| compound | symmetry | case | method | result |
|---|---|---|---|---|
| TaCuGaAl | Pmmm | - | DFT-PBEsol | density of states within about 0.4 eV of the Fermi level 0.261 states/eV per atom |
| MgRuIn₂(110) surface | Cmcm | d_slab = 9.7 Å | HSE12s | work function 3.6 eV |
| Mg4Au5Al | P4/mmm | (101) surface, 12.7 Å film | HISS | computed band gap 0.0 eV |
| HfTi₅Nb₂N₈ | I4/mmm | Fe on the Ti site (Fe_{Ti}) (site 1 of 2), 20% Fe-doped | optB88-vdW | density of states within about 0.4 eV of the Fermi level 0.445 states/eV per atom; spin polarisation near the Fermi level -0.65 %; net spin moment of the cell 2.66 μB; largest spin moment on one atom 2.578 μB |
| Ag2CuSiS4 | I-4 | Al substituting for Si, 1 in 4 | r2SCAN+SOC | density of states within about 0.4 eV of the Fermi level 0.590 states/eV per atom |
| Mg₅ZnGa₄ | P4/mmm | neutral Zn antisite on the Ga site (Zn_{Ga}) (site 2 of 2), pure-element reservoirs, 40-atom supercell | DFT-r2SCAN | formation energy 0.1 eV |
| Ba3ZnN2O | P4/mmm | Se substituting for N, 1 in 8 | DFT-HSE06 | computed widest gap near the Fermi level 1.186 eV; computed gap between filled and empty levels 0.000 eV |
| BaSr₃Po₄ | Pm3̄m | - | PET-MAD-S 1.6 (machine-learned potential) | shear modulus (Hill average) 18.60 GPa; Young's modulus (Hill average) 46.90 GPa; highest zone-centre vibration of the computed cell 115.5 cm⁻¹; energy of mixing from BaPo and SrPo in the Fm-3m structure 20.02 meV/atom; Poisson's ratio (Hill average) 0.261; longitudinal speed of sound in a polycrystal 3.040 km/s |
| AlBN₂(010) surface | Pc | d_slab = 5.6 Å | DFT-HSE06 | electron affinity 1.9 eV |
| Ti₃Ni | Cmcm | - | HSE12s | density of states within about 0.2 eV of the Fermi level 0.558 states/eV per atom |
| Ca₄Bi₂Sb | I4̄2d | In on the Bi site (In_{Bi}), substitution level 1/8 | DFT (LDA) | density of states within about 0.4 eV of the Fermi level 0.266 states/eV per atom |
| Cu₂InFeSe₄(100) surface | I4̄2m | d_slab = 5.6 Å | PBEsol+DMFT | largest lasting moment of a d shell in the paramagnet 2.624 μB; largest instantaneous moment of a d shell 2.888 μB |
| MoRuAl(110) surface | I4mm | d_slab = 6.2 Å | DFT-r2SCAN | surface energy 2.6 J/m² |
| InGaN₂ | Cc | neutral missing Ga atom (V_{Ga}) (site 2 of 2), pure-element reservoirs, 32-atom supercell | DFT-PBEsol | formation energy 7.5 eV |
| Ag₃AuO₆ | P1 | - | DFT-HSE06 | mean distance from Au to its 4 nearest neighbours 1.985 Å |
| LaYInGa | - | (110) film, about 8 Å thick, with Tl for the outermost In | HISS+SOC | work function 3.5 eV |